At the RPBE//rev-vdW-DF2 level, the elementary step CHCHCH* + * → C2H2* + CH* on Rh(100) (remark: not checked against measurements) shows a reaction energy at infinite separation of the adsorbed species of -0.64 eV.
According to r2SCAN+rVV10//rev-vdW-DF2, the reaction Al(CH3CH(CH2)CH3)3Br* → Al(CH3CH(CH2)CH3)2Br* + CH3CH(CH2)CH3* on Al-terminated D023-ZrAl3(110) (remark: this method puts whole depositions too far uphill) has a reaction energy at infinite separation of the adsorbed species of -0.64 eV.
According to HSE06-D3(BJ)//r2SCAN+rVV10, the etch step (*C)3Si• + CCl4(g) → (*C)3SiCl + CCl3(g) (the dangling bond taking Cl from CCl4) on H-terminated 4H-SiC(0001) (one H per surface Si atom) (0.98 nm² supercell) (remark: not checked against measurements; on the hexagonally stacked one of this polytype's two terraces) has an energy of reaction for infinitely separated reactants and products of -2.10 eV, a ΔE (separated reactants → adsorbed products) of -2.46 eV and a desorption energy E_des of the volatile product of 0.36 eV.
At the RPBE//rev-vdW-DF2 level, the reaction Si3H8* → SiH3SiH2* + SiH3* on Si-terminated TaSi2(10-12) precovered with 11.8 Si per nm² (1.53 nm² cell) (remark: not checked against measurements) shows a reaction energy at infinite separation of the adsorbed species of -1.57 eV.
At the r2SCAN+rVV10//rev-vdW-DF2 level, the reaction Cu(CH3NC(CH3)NCH2)* → Cu* + CH3NC(CH3)NCH2* on Al/Cu-terminated η2-CuAl(001) (axes b < c < a) (remark: this method puts whole depositions too far uphill) shows a reaction energy at infinite separation of the adsorbed species of 0.12 eV.
At the RPBE//rev-vdW-DF2 level, the dissociation of adsorbed SiBr2N(CH3)2 into adsorbed N(CH3)2 and SiBr2 on the Si-terminated Mo5Si3(110) surface (remark: not checked against measurements) shows a reaction energy at infinite separation of the adsorbed species of -0.68 eV.
According to RPBE//rev-vdW-DF2, the reaction Al(Me-amd)Cl2* → Al(Me-amd)Cl* + Cl* on Al/Ru-terminated RuAl(110) (Me-amd: N,N'-dimethylacetamidinate) (remark: this method puts whole depositions too far uphill) has a reaction energy at infinite separation of the adsorbed species of -0.24 eV.
At the rev-vdW-DF2 level, the reaction Hf(CH3O)(MeCp)2N* → Hf(CH3O)(MeCp)2* + N* on Hf/N-terminated HfN(100) (remark: this method puts whole depositions too far uphill) shows a reaction energy at infinite separation of the adsorbed species of 2.19 eV.
At the HSE06-D3(BJ)//r2SCAN+rVV10 level, the etch step (*C)3CH + Br(g) → (*C)3C• + HBr(g) (Br• taking H) on diamond(111) with a full monolayer of H on the top C atoms, one each (surface unit cell of 0.88 nm²) (remark: not checked against measurements; without the halogen atom's spin-orbit coupling) shows a reaction energy at infinite separation of both reactants and products of 0.51 eV.
According to rev-vdW-DF2, CH3OH(ads) → CH3(ads) + OH(ads) on HfSi(210) (Si termination, cell axes b < c < a) (remark: not checked against measurements) has a reaction energy at infinite separation of the adsorbed species of -0.79 eV.
According to rev-vdW-DF2//r2SCAN+rVV10, the reaction O-H* + ZrCp(NMe2)3 → O-Zr(C5H5)(NMe2)2* + HNMe2 (first ligand exchange) on Cl-treated α-Al2O3(0001) with 5.1 terminal Cl and 5.1 μ-OH per nm² (surface cell area 1.37 nm²) (remark: not checked against measurements) has a ΔE_rxn from the separated reactants to the adsorbed products, prior to desorption of 1.43 eV.
At the rev-vdW-DF2 on r2SCAN+rVV10 geometries level, the reaction Ge-Se + HCl → Ge-Cl + H-Se of one molecule with one Ge-Se bond in amorphous GeSe2 network (single reaction site picked for a low TS: breaking bond 2.5 Å, first shell of attacked Ge 3 Se, first shell of leaving Se 2 Ge, angle at leaving atom 93°) (remark: the same calculation in r2SCAN+rVV10 missed its lab check on reaction energies; a learned potential made the glass) shows a reaction energy ΔE referenced to the isolated molecule and the bare glass, negative if favorable of -0.08 eV.
According to optB88-vdW//rev-vdW-DF2, SiClI(a) → SiI(a) + Cl(a) on Ti5Si3(0001)-Si/Ti (remark: not checked against measurements; the program warned about an electronic state) has a reaction energy at infinite separation of the adsorbed species of -0.92 eV.
According to r2SCAN+rVV10//rev-vdW-DF2, Mo(NH2)(PF3)* dissociation to Mo(NH2)* + PF3* on β-Mo2N(001) (Mo/N termination) (remark: this method puts whole depositions too far uphill) has a reaction energy at infinite separation of the adsorbed species of 0.38 eV.
At the r2SCAN+rVV10//rev-vdW-DF2 level, the decomposition of adsorbed Ni(cyclo[CCHCHCHCH]) to an adsorbed nickel atom and adsorbed cyclo[CCHCHCHCH] on the aluminum-terminated (10-11) surface of Ni2Al3 (remark: this method puts whole depositions too far uphill) shows a reaction energy at infinite separation of the adsorbed species of 0.84 eV.
According to HSE06-D3(BJ)//r2SCAN+rVV10, the reaction Cl* + H* → HCl(g) (recombinative desorption) at two top atoms that face each other across a trough (Si-Cl and Ge-H) on Si(110) surface with all other surface sites capped by H (surface cell area 1.25 nm²) (remark: not checked against measurements) has a ΔE to the non-interacting products (reaction energy) of 2.87 eV, a ΔEr to the adsorbed product state, prior to desorption of 2.61 eV and an energy of desorption of the gaseous product of 0.26 eV.